DFT results

* (111) surface of CaF2, ligand transfer F* + SiHCl(CH3)2 → Cl* + SiHF(CH3)2, which hands Cl to a top Ca atom (originally bonded to 7 F), 1.52 nm² surface cell: r2SCAN+rVV10 zero-point correction to the activation barrier (from the adsorbed state) 0.02 eV, zero-point correction to the transition-state energy (relative to the separated reactants) 0.04 eV, zero-point correction to the adsorption energy before reaction 0.02 eV, zero-point correction to the reaction energy (from the separated reactants to the separated products) 0.01 eV
* interstitial F at the (101) twin boundary in MnP-type NiSi, 0.99 solute atoms per nm²: r2SCAN + Landauer transport (remark: this method missed its lab check on pure metals' clean boundaries; a lower structure may exist; may not be converged) specific resistance added to the clean boundary's 0.28 fΩ m²
* N dangling bond + H, backed by two Si, near the interface of Si3N4 on polar GaN faces, interface 1, GaN (0001) (Ga face)/amorphous Si3N4, d = 5.4 Å into the Si3N4: HISS (remark: one site in one model; a lower structure may be missing; not checked against measurements) passivation reaction energy (negative if exothermic) exchanging atoms with H2 molecules (Fermi level at mid-gap of GaN) -2.64 eV
* wurtzite GaN (P63mc), Ca on Ga's site next to F on N's site, charge +1, Cs symmetry: HSE06 at r2SCAN's lattice mean distance from F to 2 Ga neighbours (for the defect's F) 2.130 Å
* hydroxylated m-HfO2(-111) (terminal OH: 2.3 nm⁻², bridging OH: 2.3 nm⁻²) plus 6.1 nm⁻² HF, recoil ejection of H2O from the surface, H2O with no covalent bonds to the surface and its O outermost, kicked as a whole along the outward normal with 0.8847 eV, 1.31 nm² cell, 0 K, single trajectory: r2SCAN molecular dynamics (remark: may be off, as the trajectory didn't conserve energy well) largest displacement in the slab (as the H2O comes clear) 0.47 Å
* amorphous Si2N2O terminated with 1.7 NH2, 3.4 OH and 3.4 NH per nm², surface N atom (bonded to 2 H and Si, and to Hf of the adsorbate; level with the adsorbate-free surface's top heavy atom; one of 2 alike) beside intact adsorbed HfBr4, at a coverage of 0.85/nm²: r2SCAN ΔSCF on r2SCAN+rVV10 geometries (remark: its lab check passed, but had no case like this; one small patch, and a learned potential made the glass; the surface is metastable, as it has a lower form) core-level N 1s binding energy (from the vacuum level of the adsorbate-free surface, calibrated to one measured line) 404.38 eV, core-level N 1s binding-energy shift (relative to the substrate's own line) 2.18 eV, initial-state part of the N 1s shift (relative to the substrate's own line) 1.55 eV, final-state (screening) part of the N 1s shift (relative to the substrate's own line) 0.63 eV
* ferroelectric orthorhombic HfO2 (space group Pca21) with 6.25% of the anion sites occupied by S, homogeneous switching, Pca2_1 → Pbcm → Pca2_1 with O crossing the cation planes, stress-free Hf32O60S4 cell: LDA (remark: not checked against measurements) switching barrier 90.5 meV per formula unit, energy of the reversed state relative to the start, with the dopants left in place -0.2 meV per formula unit, spontaneous polarization (half the charge switched along c) 54.8 μC/cm²
* CH3CH2CH3 adsorbed on the ZrAl3(110) surface, D0₂₃ structure, Al-terminated: r2SCAN+rVV10//rev-vdW-DF2 (remark: the same calculation in rev-vdW-DF2 missed its lab check) adsorption energy (negative if bound) -0.28 eV, formation energy (against CH4(g) and H2(g)) 1.23 eV